Computed values

formula	case	functional	remark	Ru 3d5/2 core-level binding energy relative to EF (calibrated against one experimental peak) [eV]	ΔBE(Ru 3d5/2) vs. the substrate peak [eV]	initial-state contribution to the Ru 3d5/2 core-level shift relative to the substrate peak [eV]	Ru 3d5/2 final-state shift vs. the substrate line [eV]
bare Ru(0001)	surface Ru atom (bonded to 9 Ru, and to 2 C and Mo of the adsorbate; 0.2 Å above the adsorbate-free surface's top heavy atom; one of 2 alike) beside intact adsorbed Mo(C6H6)2, coverage 0.99 per nm²	r2SCAN ΔSCF on r2SCAN+rVV10 geometries	its lab check passed, but had no case like this; partly dissociated, with a bond stretched by over 18%; at best metastable, as a reacted form is lower	279.84	-0.15	-0.16	0.01